DFT results

We ran r²SCAN on CuAl in Pm-3m, no. 221 and found that its volume-normalized absorption cross section of a small nanosphere in water (400–700 nm) is 7.3 μm²/μm³ and its volume-normalized absorption cross section of a small nanosphere in water (700–1350 nm) is 2.5 μm²/μm³. We ran r²SCAN on Ca3YPd8 in R3m, no. 160 and found that its volume-normalized absorption cross section of a small nanosphere in water (400–700 nm) is 20 μm²/μm³ and its volume-normalized absorption cross section of a small nanosphere in water (700–1350 nm) is 5.1 μm²/μm³. When Sc2MgMo in Pmmm is calculated with r²SCAN, the volume-normalized absorption cross section of a small nanosphere in water (400–700 nm) is 17 μm²/μm³ and the volume-normalized absorption cross section of a small nanosphere in water (700–1350 nm) is 7.0 μm²/μm³. We ran r²SCAN on Sc3Au4Zn2In2 in P-3m1, no. 164 and found that its volume-normalized absorption cross section of a small nanosphere in water (400–700 nm) is 18 μm²/μm³ and its volume-normalized absorption cross section of a small nanosphere in water (700–1350 nm) is 4.9 μm²/μm³. We ran r²SCAN on Sr3Zn2Sn3 in Cmcm and found that its volume-normalized absorption cross section of a small nanosphere in water (400–700 nm) is 11 μm²/μm³ and its volume-normalized absorption cross section of a small nanosphere in water (700–1350 nm) is 3.1 μm²/μm³. When FePdAu in I4mm, no. 107 is calculated with r²SCAN, the volume-normalized absorption cross section of a small nanosphere in water (400–700 nm) is 17 μm²/μm³ and the volume-normalized absorption cross section of a small nanosphere in water (700–1350 nm) is 4.4 μm²/μm³. When Pd6CuSn in P4/mmm, no. 123 is calculated with r²SCAN, the volume-normalized absorption cross section of a small nanosphere in water (400–700 nm) is 18 μm²/μm³ and the volume-normalized absorption cross section of a small nanosphere in water (700–1350 nm) is 5.0 μm²/μm³. We ran r²SCAN on Ta2RuB2 in P4/mnc, no. 128 and found that its volume-normalized absorption cross section of a small nanosphere in water (400–700 nm) is 11 μm²/μm³ and its volume-normalized absorption cross section of a small nanosphere in water (700–1350 nm) is 4.6 μm²/μm³.